compound  space group  functional  remark  mixing energy relative to Rb2Cd2OSe2 and Rb2Zn2OSe2 in the C2/m structure [meV per atom]
Rb2ZnCdOSe2  Cm, monoclinic  HSE  doubtful: it includes the strain energy of another functional's geometry  7.856